formula, symmetry, case, method, remark, result
H interstitial in amorphous In-W-O (In:W = 14:1), -, -, DD-PBE0, a learned potential made the glass; not checked against measurements; in r2SCAN it would probably ionise first at most sites, "spread (1σ) over sites in the smallest single-hop diffusion barrier of H among the cations, charge state -1 0.37 eV"
amorphous 2:3:1 indium-gallium-zinc oxide, -, "O atom (bonded to 1 In and 2 Ga; 2.97 Å from the defect) at an O vacancy holding two H (charge +2; as one H on metal and a hydroxyl; the missing O was bonded to 1 In and 2 Ga; nearest metals Ga at 1.8 Å, In at 2.2 Å, Ga at 2.5 Å, Ga at 3.4 Å and Ga at 3.8 Å)", DFT (r2SCAN), "not checked against measurements; a learned potential made the glass; without the cell's charged background, about 0.2 eV higher per unit of positive charge; with the core hole its sign may differ", "O 1s binding energy shift without final-state effects, relative to the O average in the defect-free film 0.05 eV; O 1s binding energy shift in the initial-state approximation, relative to the same atom without the defect 0.61 eV"
amorphous In-Ga-Zn oxide (In:Ga:Zn = 4:1:1), -, "Ga atom (bonded to 4 O; 3.30 Å from the defect) at interstitial H (charge -1; as a hydroxyl; nearest metals In at 2.6 Å, In at 2.7 Å, In at 2.7 Å, In at 3.0 Å and In at 3.1 Å)", HSE06 on r²SCAN geometries, "such values missed their lab check; a learned potential made the glass; it may ionize in a larger cell; metals trap two of the electrons, and in HSE06 such forms are almost never as stable as charge +1", ⁷¹Ga NMR quadrupolar coupling parameter C_Q 17.0 MHz
"α-In₂Se₃-prototype Ga₂Te₃ bilayer (top layer fourfold side down, bottom layer fourfold side up) sliding from AcBbA BcCaB to AcBbA CaAbC", -, "site order: bottom to top, uppercase = anion", optB86b-vdW, "not checked against measurements; rough, as the gap is nearly or fully closed; a layer's own planes slip at some shifts, so it may keep its form only by symmetry", "change in the vacuum-to-vacuum electric potential difference, top minus bottom 35.5 mV; 2D ferroelectric polarization (half the magnitude of the out-of-plane dipole change per area on switching) 0.157 pC/m"
amorphous 3:1:2 indium-gallium-zinc oxide, -, "O atom (of a hydroxyl; neighbours Zn at 1.89 Å (which has 4 O), Zn at 1.97 Å (5 O); H at 0.968 Å; 0.97 Å from the defect) at interstitial H (charge -1; as a hydroxyl; nearest metals Zn at 2.4 Å, Zn at 2.5 Å, Ga at 2.9 Å, Ga at 3.2 Å and In at 3.3 Å)", DFT (r2SCAN), "not checked against measurements; a learned potential made the glass; it may ionize in a larger cell; metals trap two of the electrons, and in HSE06 such forms are almost never as stable as charge +1; includes a lasting rearrangement of the glass; without the cell's charged background, about 0.2 eV higher per unit of positive charge; with the core hole its sign may differ", "O 1s binding energy shift without final-state effects, relative to the O average in the defect-free film 0.23 eV; O 1s binding energy shift in the initial-state approximation, relative to the same atom without the defect 0.50 eV"
α-cristobalite SiO₂(101) slab bearing 4.9 single silanols (≡Si-OH) per square nanometer of surface, -, "band of the symmetric C-H stretch of CH2 bonded to two C (mixed with the C-H stretch of CH2 bonded to two C; the lower in wavenumber of 2 such; one mode per cell) at the reacting site after the step O-H* + Ir(EtCp)(cod) → O-Ir(cod)* + EtCpH (cod = 1,5-cyclooctadiene), in-plane cell area of 1.6 nm²", DFT (PBEsol), not checked against measurements; another conformer than in r2SCAN+rVV10; the product may have lower forms, IR intensity per cell with the field normal to the surface 15 km/mol
reaction TiI4* + Al* → TiI3* + AlI* on Al-terminated γ-TiAl(110) precovered with 17.5 Al per nm², -, in-plane cell area 1.37 nm², r²SCAN+rVV10//rev-vdW-DF2, the same calculation in rev-vdW-DF2 missed its lab check on clean surfaces' barriers; the energy of spin polarization is rev-vdW-DF2's; the slab's lower magnetic state isn't used; it binds differently on the clean surface; the clean surface's value is doubtful, "change in apparent activation energy relative to the clean surface, both measured from the gas phase -1.30 eV"
"cleavage of hydrogen from surface-bound CH₃N(CH₃)CH₂CH₂N, with CH₃N(CH₂)CH₂CH₂N and H both staying adsorbed, on Ni₂Al₃(101̄1) terminated by aluminum", -, -, optB88-vdW//rev-vdW-DF2, the same calculation in rev-vdW-DF2 missed its lab check, forward activation barrier from the adsorbed reactant 1.45 eV
isolated Bi adatom at the B-type step (triangular microfacet) on Ag(111), -, -, r²SCAN+rVV10, -, closest Ag contact distance at the base of the step 2.90 Å; QTAIM charge at the foot of the step 0.06 e; size of the Hirshfeld local spin moment at the step foot 0.00 μ_B
wurtzite BeO, P63mc, "interstitial N, in the lowest form on its migration path", hybrid DFT (HSE06), not checked against measurements, relaxation volume in charge state -1 with the Fermi level at the valence band maximum 14.8 Å^3; defect relaxation volume in charge state -1 at EF = E_CBM 6.8 Å^3
reaction of Ru(NH₂)₂Cl₂ with NH₃ to form Ru(NH₂)₃Cl and HCl in the gas phase, -, -, collision-limit rate theory on PBE0-D3(BJ)//ωB97X-D3(BJ), "the same calculation in ωB97M-V missed its lab check on rates; no saddle was found, and the real rate may be far lower; the pair may be trapped as a complex", log10 of an upper limit on the rate constant (cm³ molecule⁻¹ s⁻¹) at 100 °C in the high-pressure limit -16.6; log10 of an upper limit on the rate constant (cm³ molecule⁻¹ s⁻¹) at 200 °C in the high-pressure limit -15.1; log10 of an upper limit on the rate constant (cm³ molecule⁻¹ s⁻¹) at 300 °C in the high-pressure limit -14.1; log10 of an upper limit on the rate constant (cm³ molecule⁻¹ s⁻¹) at 400 °C in the high-pressure limit -13.4
"W interstitial in hydrogenated amorphous silicon nitride (a-SiN:H, 20 at.% H)", -, mean of per-cell minimum-energy sites, HSE06 on r²SCAN geometries, not checked against measurements; the glass is a bond-switching model, (+2/+1) charge transition level above the VBM 1.28 eV; (+1/0) charge transition level above the VBM 2.17 eV
the Mo vacancy on Si-terminated C11b MoSi2(101), -, "ideal cut, lowest-energy termination", RPBE, the same calculation in r2SCAN missed its lab check on pure metals' adatoms; its lowest form is Si vacancy plus Si on Mo's site; a lower path may exist; may depend on the cell's size; may not be converged with the cell's size; uses lower magnetic states in which it wasn't relaxed; this ideal face wouldn't be stable in equilibrium, hopping barrier across [010] measured from the deepest metastable state on the hop path 3.31 eV
hexagonal La₂O₃, P3̄m1, "native O interstitial, total magnetization (μB): 0 for q = 0, 1 for q = -1, metastable minimum for q = 0", hybrid DFT (HSE06), a lower electronic state was found; one charge is never the lowest (negative U); from an extrapolated curve; such values missed their lab check, structural relaxation energy of the q = -1 state from the atomic positions of the q = 0 state 4.21 eV
amorphous ternary oxide containing indium and gallium in a mole ratio of 1 to 2, -, "In atom (with a share of the trapped electrons; neighbours O at 2.06, 2.13, 2.15 and 2.45 Å; nearest metal Ga at 2.82 Å; 1.82 Å from the defect) at an O vacancy (charge 0; the missing O was bonded to 2 In and 2 Ga; nearest metals Ga at 1.5 Å, In at 1.8 Å, In at 2.2 Å, Ga at 2.5 Å and Ga at 3.7 Å)", HSE06 on r²SCAN geometries, "such values missed their lab check, which had only other elements; a learned potential made the glass", C_Q (e²qQ/h) of ¹¹⁵In 376 MHz; electric-field-gradient (EFG) asymmetry η 0.64
"bare, unpassivated (100) MgO", -, "F atom (bonded to 5 Mg of the surface) of the adsorbed product of the step WF6 → WF5* + F*, adsorbate coverage of 0.71 per nm²", HSE06 ΔSCF on r²SCAN+rVV10 geometries, not checked against measurements; the product may have lower forms, F 1s BE shift (reference: F attached to W in WF₆ vapor) -3.36 eV
Ni(111) with 1.2 Br/nm² on the terrace, -, "etch step *Ni + *Br → NiBr(g) (the Ni is an adatom, and takes Br from the terrace), surface area of 0.83 nm² per cell", transition-state theory on r²SCAN+rVV10, not checked against measurements; the products lie above the transition state, decimal logarithm of the rate constant for surmounting the barrier (s⁻¹) at T = 25 °C 9.6; decimal logarithm of the rate constant for surmounting the barrier (s⁻¹) at T = 250 °C 11.0; decimal logarithm of the rate constant for surmounting the barrier (s⁻¹) at T = 600 °C 11.8
Ru(0001) covered by a quarter monolayer of hcp-hollow O in a (2×2) structure, -, "band of the symmetric W-F stretch of F bonded to W (one mode per cell) at the reacting site after the step WF6 → WF5* + F*, in-plane cell area of 1.0 nm²", r²SCAN+rVV10, the product may have lower forms, bond length averaged over the stretching bonds 1.833 Å; longitudinal interatomic force constant (Cartesian IFC) of the bond 30.1 eV/Å²
hexagonal GaN, -, "Li substitutional on Ga, charge -2, C3v symmetry, local vibrational mode: the 7th highest of 7, in a phonon gap", DFT (r2SCAN), "its lab check passed, but had no case like this", mode frequency (harmonic) 418 cm⁻¹; ω_harm (⁶Li substituted for ⁷Li at the defect Li) 428 cm⁻¹; ν̃_harm (¹⁴N → ¹⁵N at an N 2.03 Å from the defect Li) 415 cm⁻¹
monoclinic HfO₂, -, "defect pair of a S substitutional on O and a Zr substitutional on Hf, charge -1, spin 1/2, on the O site with 3 Hf at a mean 2.08 Å, about C1 symmetry, nucleus: Zr with 6 O at 2.18 to 2.28 Å and 1 S at 2.40 Å, part of the defect and with the most spin", DD-PBE0 on HSE06 geometries, "hardly checked against measurements for such a metal; the orbital term is left out, and may be large; the isotropic part lacks core polarization", ⁹¹Zr anisotropic hyperfine coupling constant b (A∥ = a + 2b) 12.6 MHz
gas-phase dissociative electron attachment e⁻ + LaCl3(NMe3) → LaCl2(NMe3) + Cl⁻, -, -, B2GP-PLYP-D3(BJ)//ωB97X-D3(BJ), not checked against measurements, thermochemical reaction threshold ΔE(0 K) 2.19 eV
Co, P6₃/mmc, "migration of the S interstitial, FM", PBEsol on rescaled RPBE geometries, not checked against measurements, "Em in the (001) plane (w/o ZPE) 0.54 eV; migration barrier for diffusion within the (001) plane, with zero-point energy from RPBE 0.52 eV"
Ti2N, P42/mnm, "Cd migration by the vacancy mechanism, on Ti's site, paired with a vacancy of Ti", optB86b-vdW on r²SCAN geometries, not checked against measurements; activation energies built on it missed their lab check, migration barrier Em (∥ [001]) 2.46 eV; upper limit on the migration energy for diffusion in all three dimensions 2.46 eV; energy of the highest solute–vacancy exchange transition state above the lowest-energy solute–vacancy pair 0.88 eV
amorphous ternary oxide containing indium and zinc in a mole ratio of 1 to 1, -, "O atom (neighbours In at 2.05 Å (which has 4 O), In at 2.06 Å (5 O), In at 2.15 Å (6 O); 3.3 Å from the defect) at an O vacancy (charge +2; the missing O was bonded to 4 In; nearest metals In at 2.3 Å, In at 2.5 Å, In at 2.7 Å, In at 2.8 Å and Zn at 3.1 Å), 1 eV smearing, energy calibration from the experimental ZnO peak position", LAK with a full core hole on r²SCAN geometries, such values missed their lab check; a learned potential made the glass; includes a lasting rearrangement of the glass, X-ray absorption onset E_onset at the O K edge (0.25 Mb criterion) 530.83 eV; spectral centroid Ec of the oxygen K-edge absorption in the range 528 to 548 eV 538.03 eV; O K-edge NEXAFS peak position (1st of 4) 532.9 eV; energy of the 2nd of 4 peaks in the O K-edge XANES 537.8 eV; O K-edge XANES peak position (peak 3 of 4) 539.4 eV; O K-edge XANES peak energy (peak 4 of 4) 543.8 eV
"Si₃H₈(ads) → SiH₃SiHSiH₃(ads) + H(ads) on NbSi₂(101̄2) (Si termination, Br precoverage 6.5 nm⁻²)", -, in-plane cell area 1.53 nm², harmonic transition-state theory on rev-vdW-DF2, "this method missed its lab check on clean surfaces' barriers; the surface itself rearranges; the layer rearranges into a higher form than its reference, and a lower one may exist; an adsorbed state may be short-lived; the barrier may be far too high, as the top wasn't joined to the reactant; getting through the layer probably has a higher barrier; no saddle, as the path falls straight to the products", base-10 logarithm of the per-site reverse rate constant in s⁻¹ at 300 °C and unit coverages 5.7
amorphous ternary oxide containing indium and zinc in a mole ratio of 1 to 2, -, "In atom (bonded to 6 O; 3.86 Å from the defect) at interstitial H (charge -1; as a hydroxyl; nearest metals Zn at 2.5 Å, Zn at 2.6 Å, Zn at 2.6 Å, In at 2.7 Å and In at 2.7 Å)", DFT (r2SCAN), "such values missed their lab check, which had only other elements; a learned potential made the glass; it may ionize in a larger cell; metals trap two of the electrons, and in HSE06 such forms are almost never as stable as charge +1; includes a lasting rearrangement of the glass", C_Q (e²qQ/h) of ¹¹⁵In 116 MHz; electric-field-gradient (EFG) asymmetry η 0.50
polar Pca2₁ phase of Hf₀.₅Zr₀.₅O₂ with 3.12 cat.% Si and 3.12 cat.% Ce, -, "fully relaxed Hf₁₅Zr₁₅SiCeO₆₄ supercell, one special quasi-random structure", r²SCAN+rVV10, -, effective coordination of Si atoms 4.7; mean bond length around Si 1.761 Å; effective coordination of Hf atoms 6.7; mean bond length around Hf 2.129 Å; effective coordination of Zr atoms 6.7; mean bond length around Zr 2.146 Å
"Si-N bond breaking by H2O (H₂SO₄-assisted, aqueous, Si3N4 cluster model SiF₃-NHSiH₃)", -, "microsolvated by 3 additional H2O, c(preassociated etchant) = 1 mol/L, associative path", ωB97M-V/SMD//B3LYP-D4, this method missed its lab check, "ΔG(TS4) vs. separated reactants (Si-O breaks, H transfer, 25 °C) 9.2 kJ mol⁻¹; free energy ΔG of the fourth reaction intermediate referenced to infinitely separated reactants (adduct, 25 °C) -15.6 kJ mol⁻¹"
wurtzite AlN, P6₃mc, "Au substitutional on Al, charge +1, spin 3/2, about C3v symmetry, nucleus: N with 3 Al at 1.89 to 1.90 Å and 1 Au at 2.12 Å, 2.12 Å from the atom with the most spin", DD-PBE0 on HSE06 geometries, -, ¹⁴N isotropic hyperfine coupling constant 5.72 MHz; ¹⁴N dipolar HFCC A_dip (A∥ = A_iso + 2A_dip) 5.66 MHz; ¹⁴N NQCC 4.05 MHz; site spin magnetisation (Voronoi-cell integration) 0.416 electrons
W(110) + 4.7 S/nm² (adsorbed on the bare surface), -, "reaction H2S(g) → S(surface) + H2(g), surface area of 0.85 nm² per cell", rev-vdW-DF2//r²SCAN+rVV10, r2SCAN+rVV10 missed its lab check, average ΔE of reaction over the coverage range from zero to the present coverage -3.06 eV
Mo at the Σ3 (111)[1-10] symmetric tilt grain boundary (coherent twin) in fcc Rh, -, "substituting for Rh, 1.33 solute atoms per nm²", DFT (r2SCAN), -, nearest-neighbor Mo-Rh distance (shortest) 2.66 Å; Bader charge on the molybdenum solute 1.08 e; solute-induced expansion normal to the boundary (relative to the clean boundary) 0.01 Å
product complex of the gas-phase ligand exchange Ni(acac)2 + AlH(CH3)2 → NiH(acac) + Al(acac)(CH3)2, -, triplet; acac: acetylacetonate, PW6B95-D3(BJ)//ωB97X-D3(BJ), not checked against measurements; a ground state's spin is unsure, relative enthalpy ΔH at 298 K (isolated reactants taken as zero) -153.6 kJ mol⁻¹